DFT results

- Fe₂Co₄Pd₃Pt₃ (Cm): EAM (force field) (remark: doubtful) energy relative to the composition-weighted average of FeCo₂Pd₃ and FeCo₂Pt₃ in their P3m1 forms 21.45 meV per atom